First-principles data

Calculations on a neutral N vacancy (V_N) (site 2 of 7) in InGa2Al4N7 (indium gallium aluminum nitride) [R3m] (42-atom cell) with hybrid DFT (HSE06) yield a computed widest band gap in the vicinity of the Fermi level of 2.265 eV and a computed energy separation between the highest filled and lowest empty states of 0.000 eV.